At the r2SCAN+rVV10//rev-vdW-DF2 level, the Langmuir–Hinshelwood step acac(ad) + O(ad) → CH3C(O)CHC(CH2)O(ad) + OH(ad) on Ir(100) (acac: acetylacetonate) (remark: not checked against measurements) shows a reaction energy with each species adsorbed separately of -0.80 eV.
According to PBE0-D3(BJ) on r2SCAN+rVV10 geometries, the reaction In-O + H2 → In-H + H-O of one molecule with one In-O bond in amorphous-phase In2O3 (one representative scissile bond (2.24 Å), attacked In centre bound to 6 O, leaving-group O bound to 4 In at 97°, 99° and 111° to the scissile bond) (remark: the same calculation in r2SCAN+rVV10 missed its lab check on reaction energies; a learned potential made the glass; other bonds change too; the search is unsure in glasses with a metal; reducing the cations instead may be far more favourable) has an energy of the product minus that of the free molecule plus the empty glass of 0.83 eV.